Calculations on the La_Hf–Hᵢ complex in m-HfO₂ (charge -2, C1 symmetry, local vibrational mode: the highest of 3) with RPBE at r2SCAN's lattice yield a harmonic wavenumber (96-site cell, one k-point) of 1336 cm-1. Calculations on the point defect Cu_C in 3C-SiC (+2 charge state with 1 unpaired e⁻) with HSE06 hybrid DFT (remark: rough, as its electronic state depends on the k-points) yield an on-site force constant of Cu (softest direction) of 8.2 eV/Å², an on-site force constant of Cu (intermediate direction) of 10.2 eV/Å² and an on-site force constant of Cu (stiffest direction) of 17.3 eV/Å². With r2SCAN meta-GGA, we obtain for silicon-doped GaSb (F-43m) with a dopant concentration of 5.5×10²⁰ atoms/cm³ (3.12% of the gallium replaced) (periodic supercell, dopant charge state q = 0, undoped r2SCAN+rVV10 cell parameters, site point group -43m) (remark: not checked against measurements) a mean nearest-neighbor distance of Si of 2.621 Å, a displacement of Si from the lattice site of 0.00 Å and a mean nearest-neighbor distance of the replaced atom in the undoped host of 2.643 Å. With r2SCAN ΔSCF on r2SCAN+rVV10 geometries, we obtain for a surface Ti atom (bonded to 8 Si, and to Cl and Mo of the adsorbate; 0.1 Å above the adsorbate-free surface's top heavy atom) beside reacted MoOCl4 (split into Cl2Mo (on Si and Ti), O (on Si and Ti) and 2 × Cl (on Ti)) on clean (001) face of TiSi₂ in the C54 structure (at a coverage of 0.64/nm²) (remark: its lab check passed, but had no case like this; the thin slab distorts; the surface is metastable, as it has a lower form; other products may be lower) a core-level Ti 2p3/2 binding-energy shift (relative to the substrate's own line) of 0.70 eV, an initial-state part of the Ti 2p3/2 shift (relative to the substrate's own line) of 0.99 eV and a final-state (screening) part of the Ti 2p3/2 shift (relative to the substrate's own line) of -0.29 eV. Calculations on the aqueous cleavage of the Al-O bond of AlCl2(H2O)-OAl(OH)2(H2O) (a cluster model of Al2O3) by HCl (3 further explicit waters, etchant at 1 mol/L, its parts already together, a path on which the metal first binds the new group) with ωB97M-V/SMD//B3LYP-D4 (remark: this method missed its lab check; the metal has fewer neighbors than in many solids, so may react far more easily than its film; the metal may hold too few waters; ωB97M-V's barriers on metals are below measured ones; forms with a further bridge, which can be much lower, were left out) yield a Gibbs energy barrier at 25 °C (largest rise from the reactants or any minimum reached first) of 61.0 kJ/mol and a log10 of the Eyring rate per bond in s⁻¹ (25 °C, 1 mol/L of preassociated etchant) of 2.1. Calculations on the reaction Al(CH3)3I* → Al(CH3)3* + I* on Al/Cu-terminated η2-CuAl(001) (axes b < c < a) with RPBE//rev-vdW-DF2 (remark: only an estimate, as no saddle converged) yield an activation barrier from the adsorbed reactant of 0.40 eV. With r2SCAN meta-GGA, we obtain for O on Si's site at the perfect 60° dislocation in Si [Fd-3m] (Burgers vector 1/2⟨110⟩, line along ⟨110⟩, glide plane (111), core structure: glide set, with a 5/7 ring and its core atoms paired along the line, one defect per 15.4 Å of line) (remark: this method missed its lab check) a binding energy to the dislocation (positive if they attract, Fermi level 0.21 eV above the valence band) of 2.96 eV and a binding energy to the dislocation (positive if they attract, Fermi level 0.34 eV above the valence band) of 2.96 eV. With rev-vdW-DF2, we obtain for MoBr₂(ads) → MoBr(ads) + Br(ads) on tetragonal MoSi₂(110) (Mo/Si termination) (remark: this method missed its lab check) an activation barrier from the adsorbed reactant of 1.09 eV. With r2SCAN + harmonic transition-state theory, we obtain for interstitial C (Cᵢ) diffusion in ZrB₂ (zirconium boride) [P6/mmm] (path through substitutional C formed by B kick-out, along the minimum-D direction [001]) (remark: not checked against measurements; most of the impurity would be trapped at vacancies, so a measured diffusivity would be lower) a log10 of the diffusivity in m²/s (100 °C) of -39.5, a log10 of the diffusivity in m²/s (400 °C) of -24.5, a log10 of the diffusivity in m²/s (800 °C) of -17.5, an activation energy of diffusion (Arrhenius slope at 400 °C) of 2.50 eV and a log10 of the diffusion prefactor D0 in m²/s (400 °C) of -5.7. Calculations on the Sc_Al–V_N complex in wurtzite AlN (charge -2, spin 1/2, about C1 symmetry, nucleus: Al with 3 N at 1.95 to 1.98 Å, 2.77 Å from the atom with the most spin) with HSE06 hybrid DFT yield a quadrupole coupling eQVzz/h of ²⁷Al of -5.66 MHz, a field-gradient asymmetry η of 0.54, a net spin on the atom (in its Voronoi cell) of 0.171 electrons, a net s spin on the atom (in its PAW sphere) of 0.036 electrons, a net p spin on the atom (in its PAW sphere) of 0.038 electrons and a net d spin on the atom (in its PAW sphere) of 0.004 electrons. Calculations on a Ga atom (bonded to 5 O; 2.82 Å from the defect) at an O vacancy with one H 2.7 Å away (charge -1; as H on metal; the missing O was bonded to 2 In and 2 Zn; the metals nearest to the vacant site are In at 1.7 Å, Zn at 1.9 Å, In at 2.0 Å, Zn at 2.7 Å and Ga at 3.6 Å) in amorphous indium gallium zinc oxide with an atomic ratio of In:Ga:Zn = 5:1:6 with HSE06 on r2SCAN geometries (remark: such values missed their lab check; a learned potential made the glass; it may ionize in a larger cell; metals trap two of the electrons, and in HSE06 such forms are almost never as stable as charge +1) yield a quadrupole coupling C_Q of ⁷¹Ga of 11.1 MHz. Calculations on Ag on Al's site in alpha-Al2O3 [R-3c] (net spin 0 μB at charge +2 and 1 μB at charge +1) with HSE06 hybrid DFT yield a mass-weighted displacement ΔQ between the charge states (+2/+1) of 1.23 amu^½ Å and a largest displacement of an atom between the charge states (+2/+1) of 0.13 Å. With HSE06 on r2SCAN geometries, we obtain for an In atom (bonded to 5 O; 3.87 Å from the defect) at interstitial H (charge +1; as a hydroxyl; nearest metals In at 2.6 Å, In at 2.6 Å, Ga at 2.6 Å, Ga at 2.7 Å and In at 3.0 Å) in amorphous indium gallium zinc oxide with an atomic ratio of In:Ga:Zn = 3:2:1 (remark: such values missed their lab check, which had only other elements; a learned potential made the glass) a quadrupole coupling C_Q of ¹¹⁵In of 238 MHz. Calculations on RuSi (ruthenium silicide) [Pm-3m] (under uniaxial strain perpendicular to (110), in-plane lattice parameters fixed) with RPBE (remark: past the first instability in r2SCAN) yield a true tensile stress (at 9% tensile strain) of 23.6 GPa, a true tensile stress (at 12% tensile strain) of 27.8 GPa, a true tensile stress (at 15% tensile strain) of 30.5 GPa, a true tensile stress (at 18% tensile strain) of 31.9 GPa, a true tensile stress (at 21% tensile strain) of 32.5 GPa and a true tensile stress (at 24% tensile strain) of 32.3 GPa. Calculations on RhCl(CO)₂ adsorbed on Si-terminated MnP-type RhSi(011) (axes b < a < c) precovered with 20.2 Rh per nm² (surface cell area 1.58 nm²) with rev-vdW-DF2 (remark: the surface itself rearranges; an adsorbed state may be short-lived; it may split as it lands) yield a shortest bond from adsorbate Rh to surface Rh of 2.66 Å, a shortest bond from adsorbate C to surface Rh of 1.98 Å, a shortest bond from adsorbate Cl to surface Rh of 2.45 Å, a longest Rh-C bond length within the adsorbate of 2.10 Å, a longest C-O bond length within the adsorbate of 1.19 Å and a Rh-Cl bond length within the adsorbate of 2.71 Å. Calculations on LaCu₂Si₂ (lanthanum copper silicide) [I4/mmm] with LAK (remark: not checked against measurements) yield a product ρλ of resistivity and mean free path (constant mean free path, along a) of 16.5 ×10⁻¹⁶ Ω m², a product ρλ of resistivity and mean free path (constant mean free path, along c) of 13.9 ×10⁻¹⁶ Ω m² and a product ρλ of resistivity and mean free path (constant mean free path, averaged over directions) of 15.5 ×10⁻¹⁶ Ω m². With RPBE//rev-vdW-DF2, we obtain for CH₃CH₂I* dissociation into CH₂CH₂I* + H* on the Mo(110) surface at an acac coverage of 2.3 nm⁻² (1.75 nm² cell, acac: acetylacetonate) (remark: the layer has a lower arrangement that the search missed; the path may rise further; only an estimate, as no saddle converged; a reactant or product has no intact minimum; further bonds break past the saddle; the reactant is unbound in this method, so this means little) an activation barrier from the adsorbed reactant of 0.67 eV. With LAK on r2SCAN geometries, we obtain for GaAs (F-43m) with 6.25% of the Ga atoms replaced by Hg (1.4×10²¹ cm⁻³) (periodic dopants in the neutral charge state, lattice vectors of the r2SCAN-relaxed undoped host, spin-orbit effects omitted) (remark: not checked against measurements) a Fermi level below the valence band edge of 0.289 eV and a Fermi level below the conduction band edge of 1.509 eV. Calculations on the etch step (*N)(*O)2SiF + HCl(g) → (*N)(*O)SiClF + *OH (HCl breaking the Si-O back bond) on NH₂/OH/NH-terminated a-Si₂N₂O (1.7, 3.4 and 3.4 groups/nm², respectively) (at the Si initially bonded to F (1.59 Å), O (1.62 Å), O (1.62 Å) and N (1.70 Å), breaking its 1.62 Å bond, 1.18 nm² cell) with transition-state theory on rev-vdW-DF2//r2SCAN+rVV10 (remark: r2SCAN+rVV10 missed its lab check on barriers; a proton is already shared or passed in the adsorbed state; its edge-sharing tetrahedra may be unusually reactive; one patch of a glass that a learned potential made; one site of one small amorphous model; the surface is metastable, as it has a lower form) yield a log10 of the rate constant of crossing the barrier in s⁻¹ (from the adsorbed state, 25 °C) of -9.3, a log10 of the rate constant of crossing the barrier in s⁻¹ (from the adsorbed state, 250 °C) of 0.2 and a log10 of the rate constant of crossing the barrier in s⁻¹ (from the adsorbed state, 600 °C) of 5.3. Calculations on the point defect Br_O in cubic Sc₂O₃ [Ia-3] with r2SCAN with HSE06 band edges (remark: the host's gap may be too narrow; the carriers probably lie mostly on the host's atoms; this method missed its lab check) yield a transition level above valence band (+1/0) of 4.82 eV, a transition level below conduction band (+1/0) of 0.87 eV, a transition level above valence band (0/-1) of 5.17 eV and a transition level below conduction band (0/-1) of 0.53 eV. Calculations on an O atom (in C2H5OSb; bonded to C and Sb) of the adsorbed product of the step O-Sb(OEt)2* + H → O-Sb(OEt)* + EtOH (earlier: Sb(OEt)3 binds at O-H and loses OEt as EtOH) on OH-terminated α-cristobalite SiO₂(101) bearing 4.9 single Si–OH groups per square nanometer (at a coverage of 0.61/nm²) with r2SCAN ΔSCF on r2SCAN+rVV10 geometries (remark: its lab check passed, but had no case like this; the product may have lower forms; less sure, as electrons probably drifted into a level that the hole pulls down) yield a core-level O 1s binding energy (from the vacuum level of the adsorbate-free surface, calibrated to one measured line) of 536.71 eV, a core-level O 1s binding-energy shift (relative to the substrate's own line) of -1.27 eV and a final-state (screening) part of the O 1s shift (relative to the substrate's own line) of -0.71 eV. Calculations on the point defect Sbᵢ in cubic GaP (in the lowest-energy configuration along its migration path) with HSE06 hybrid DFT (remark: a rival form or path lies close; not checked against measurements) yield a relaxation volume (charge +1, Fermi level at the valence band top) of 36.3 Å³ and a relaxation volume (charge +1, Fermi level at the conduction band bottom) of 33.1 Å³. Calculations on Ga_Si point defect close to the interface of amorphous SiO₂ on amorphous InGaZnO₄ (1.8 Å from interface 2 in a-SiO₂, coordinated by 4 O) with HISS (remark: one site in one model; a metastable level in HSE06; involves a charge at which the stack's own anions bond to each other; not converged with the cell's size; the same calculation in HSE06 missed its lab check) yield a transition level above valence band of amorphous InGaZnO4 (+1/0) of 1.45 eV. With HSE06 on r2SCAN geometries, we obtain for InAlP₂:S (space group P-4m2) with S substituting 3.12% of P, [S_P] = 6.8×10²⁰ cm⁻³ (ordered alloy phase, periodic dopants in the neutral charge state, undoped r2SCAN lattice vectors, spin-orbit effects omitted) (remark: this method missed its lab check; the sampled k-points may miss some valleys) an optical effective mass (undoped host with as many electrons in jellium) of 0.415 m_e and a unscreened plasma energy (undoped host with as many electrons in jellium) of 1.50 eV. Calculations on one CH4 molecule on free-standing monolayer h-BN with a 16-atom hole (four rings, fused as in pyrene) whose 10 rim atoms each carry one H (the relaxed defect's two sides differ, and one is called the upper, at the transition state for passing through) with r2SCAN+rVV10 (remark: the top lies outside the opening, and another way may avoid it; within the noise) yield a harmonic wavenumber of the guest with the sheet held still (10th highest mode) of 93 cm-1, a harmonic wavenumber of the guest with the sheet held still (11th highest mode) of 57 cm-1, a harmonic wavenumber of the guest with the sheet held still (12th highest mode, negative if imaginary) of -13 cm-1, a harmonic wavenumber of the guest with the sheet held still (13th highest mode, negative if imaginary) of -45 cm-1 and a harmonic wavenumber of the guest with the sheet held still (14th highest mode, negative if imaginary) of -89 cm-1. Calculations on the point defect Na_Mg in ordered Mg₀.₅Zn₀.₅Se [P-4m2] (ordered compound, μi set to the pure elements) with HSE06 hybrid DFT (remark: not checked against measurements) yield a formation energy with Fermi level in mid gap of 1.64 eV, a most stable charge with Fermi level in mid gap of -1 e, a formation energy with Fermi level at valence band top (charge +1) of 2.11 eV and a formation energy with Fermi level at valence band top (charge -1) of 3.11 eV. With r2SCAN+rVV10 on r2SCAN geometries, we obtain for interstitial Ir in amorphous MgAl₂O₄ (+1 charge state, Fermi level at the middle of the gap, averaged over supercells using the most stable site in each) (remark: not checked against measurements; a learned potential made the glass) a solution energy (against bulk Ir) of 4.08 eV and a solution energy (against a free Ir atom) of -3.50 eV. With HISS, we obtain for an O vacancy near the interfaces of Hf₀.₅Zr₀.₅O₂ over SiO₂ on Si(001) (2.6 Å into amorphous SiO₂ from interface 4, the lower (001) face of Si against SiO₂, site bonded to 2 Si) (remark: one site in one model; includes a wider rearrangement of the stack; not converged with the cell's size; the same calculation in HSE06 missed its lab check) an effective correlation energy U (charge +1) of -2.18 eV. Calculations on a Zn atom (bonded to 4 O at 1.93 to 1.96 Å) in amorphous gallium-zinc oxide (1:2 Ga:Zn) (defect-free, melt-quenched sample 7) with r2SCAN with semicore states (remark: such values missed their lab check; a learned potential made the glass) yield a quadrupole coupling C_Q of ⁶⁷Zn of 8.6 MHz. With RPBE on r2SCAN geometries, we obtain for vacancy-mediated migration of La in Ta₂N (tantalum nitride) [P-31m] (on the Ta sublattice, in a pair with one Ta vacancy) (remark: the same calculation in r2SCAN missed its lab check) an activation energy of diffusion at a fixed vacancy concentration of 3.19 eV. With ωB97M-V with measured sublimation enthalpies, we obtain for the reaction Cu(P(CH3)3)Cp(g) + 1/2 CH3CH(CH3)OH(g) → Cu(s) + CpH(g) + P(CH3)3(g) + 1/2 CH3C(CH3)O(g) (remark: this method missed its lab check) a reaction enthalpy at 298 K of 0.06 eV. With GGA-PBEsol, we obtain for (Nb, N) co-substituted perovskite BaTiO₃ (1 Nb on Ti sites and 1 N on O sites per 8 formula units) (most favorable arrangement found, cell and ions relaxed, space group Cm (No. 8), referred to pseudo-cubic axes a ≤ b ≤ c) (remark: not checked against measurements; includes local shifts around the defects) a mean polar displacement of Ti along a of 0.084 Å, a mean polar displacement of Ti along b of 0.084 Å and a mean polar displacement of Ti along c of 0.144 Å.